Formula & Symmetry & System & Theory & Remark & Result \\
\hline
WMoRuO9 & P4mm & - & SevenNet-0 (machine-learned potential) & without LO-TO splitting & maximum zone-center phonon frequency (no LO-TO splitting) 967 cm-1 \\
cubic Sr$_2$TiSnO$_6$ & Fm-3m, #225 & -2% biaxial strain in the (001) plane & rigid-ion Morse (force field) & - & energy difference ΔE with respect to the unstrained lattice 9.662 meV atom⁻¹; half-trace of the in-plane stress tensor (compression negative) -6.315 GPa \\